First-principles data

According to ωB97M-V//PBE0-D3(BJ), the gas-phase reaction Ru(EtCp)Et(CO)2 → Ru(EtCp)(CO)2 + Et (remark: not checked against measurements) has a bond dissociation energy at 298 K (as an enthalpy) of 217.7 kJ mol⁻¹, a free energy change ΔG for the reaction at 298 K, 1 bar of 157 kJ mol⁻¹, a free energy change ΔG for the reaction at 500 K, 1 bar of 115 kJ mol⁻¹ and a free energy change ΔG for the reaction at 700 K, 1 bar of 73 kJ mol⁻¹.

At the r2SCAN-D4//PBE0-D3(BJ) level, the gas-phase reaction La(guan)3 → La(guan)2 + guan (guan: N,N'-diisopropyl-2-dimethylamidoguanidinato) (remark: not checked against measurements; the functionals disagree widely) shows a bond dissociation energy at 298 K (as an enthalpy) of 441.3 kJ mol⁻¹.

At the ωB97M(2)//PBE0-D3(BJ) level, the gas-phase reaction MnCp(CO)2(PF3) → MnCp(CO)2 + PF3 (remark: this method missed its lab check; far from the other functionals; a ground state's spin is unsure) shows a bond dissociation energy at 298 K (as an enthalpy) of 312.3 kJ mol⁻¹.

According to ωB97M-V//PBE0-D3(BJ), the gas-phase reaction P(vinyl)3 → P(vinyl)2 + vinyl (remark: not checked against measurements) has a bond dissociation energy at 298 K (as an enthalpy) of 310.5 kJ mol⁻¹, a free energy change ΔG for the reaction at 298 K, 1 bar of 257 kJ mol⁻¹, a free energy change ΔG for the reaction at 500 K, 1 bar of 220 kJ mol⁻¹ and a free energy change ΔG for the reaction at 700 K, 1 bar of 183 kJ mol⁻¹.